Calculated properties

With HSE06 hybrid DFT, we obtain for Cl<sub>15</sub>K<sub>8</sub>Rb<sub>4</sub>SeTl<sub>4</sub> (Cm) a calculated width of the largest electronic gap close to E<sub>F</sub> of 3.063 eV, a calculated energy gap between occupied and unoccupied states of 1.088 eV and a largest local magnetic moment (spin contribution) of 0.603 Bohr magnetons.
With DFT (PBEsol), we obtain for Ga<sub>2</sub>MoO<sub>8</sub>Sb (Cmmm) (remark: not the ground state; doubtful) a volume per atom of 10.8 Å^3/atom.
Calculations on Ni<sub>2</sub>Sn<sub>3</sub> (P6<sub>3</sub>/mmc) with r2SCAN meta-GGA yield a near-Fermi-level density of states (DOS, window half-width ≈ 0.2 eV) of 0.317 states/eV per atom.
Calculations on the (11-20) facet of CuMgP (P6<sub>3</sub>mc) (d<sub>slab</sub> = 7.9 Å) with PET-MAD-S 1.6 (machine-learned potential) yield a surface energy of 0.97 J m⁻².
With DFT (PBEsol), we obtain for AlCo<sub>2</sub>CrY<sub>2</sub> (C2/m) a mean Cr–neighbor distance (12 nearest neighbors) of 2.802 angstrom and a mean Co–neighbor distance (12 nearest neighbors) of 2.796 angstrom.
With DFT (PBEsol), we obtain for the (10-10) facet of KRhSe<sub>2</sub> (P-3m1) (d<sub>slab</sub> = 9.9 Å) a VBM depth below vacuum of 4.00 eV.
With r2SCAN+rVV10, we obtain for BaBi<sub>4</sub>CaMn<sub>4</sub> (Pm) (remark: not the ground state) a near-Fermi-level density of states (DOS, window half-width ≈ 0.4 eV) of 0.417 states/eV per atom, a spin polarization P close to the Fermi level of 12.91 % and a largest local magnetic moment (spin contribution) of 4.380 Bohr magnetons.
With HSE06 hybrid DFT, we obtain for NbIr2Cu (I4/mmm) a near-Fermi-level density of states (DOS, window half-width ≈ 0.2 eV) of 0.375 states/eV per atom and an average v<sub>F</sub> of 6.998 10⁵ m/s.